Calculated properties

| compound | system | method | remark | most stable defect charge state with the Fermi energy at the amorphous In2O3 valence-band edge [e] | defect charge state with the Fermi level at the conduction band edge of amorphous In2O3 [e] |
|---|---|---|---|---|---|
| interstitial O near the a-HfO2/a-In2O3 interface | inside the amorphous In2O3 film, 2.3 Å off interface 2, +2 state bonded to 1 indium and 1 oxygen, -2 state bonded to 3 indium | TASK | one site in one model; shallow levels aren't counted; the defect moves or rebonds away from this site; its depth differs with its charge | 2 | -2 |